DFT results

r²SCAN+rVV10 predicts that P42/nmc tetragonal HfO₂ containing 6.25% yttrium and 6.25% vanadium on the metal sites (fully relaxed, single Hf₂₈Y₂V₂O₆₄ SQS) (remark: the tetragonal cell is distorted, and is tetragonal only on average) has a density of 9.800 g/cm³ and an effective polar phonon frequency of 215 cm-1. DFT-PBEsol gives amorphous Ni2Si (melt-quenched, begun with parallel moments) (remark: a learned potential made the glass) a density of 7.35 g/cm³ and a volume change from the Pnma crystal with as many atoms (uncertain by 0.5 points or more) of 3.5 %. rev-vdW-DF2 predicts that solid Cd(C17H29)2 (C17H29 has SMILES CC(C)(C)c1cc(C(C)(C)C)[c-](C(C)(C)C)c1) (2 formula units per primitive cell of the P21/c molecular crystal) has a density of 1.224 g/cm³ and a lattice constant along the unique axis of 11.432 Å. DFT-PBEsol gives randomly distributed I_Cu substitutional defects in copper (Fm3̄m) (defect-to-lattice-site ratio 5.8:100) (remark: the lattice partly rebuilt itself on relaxing; a cell changed shape, which a film might not allow; not fully relaxed) a density of 9.02 g/cm³ and a volume change from the perfect crystal with as many sites (uncertain by 0.5 points or more) of 9.8 %.